First-principles data

With PBEsol on HSE06 geometries, we obtain for Al$_{La}$-F$_{O}$ in hexagonal lanthanum oxide (charge 0, spin 1/2, on the O site with 6 La at a mean 2.73 Å, about C1 symmetry, nucleus: La with 7 O at 2.33 to 2.87 Å, 3.7 Å from the atom with the most spin) (remark: the cell is far too small for this state; the isotropic part lacks core polarization) a ¹³⁹La Fermi contact hyperfine coupling of 40.4 MHz and an anisotropic ¹³⁹La hyperfine coupling constant b (A∥ = a + 2b) of 5.79 MHz.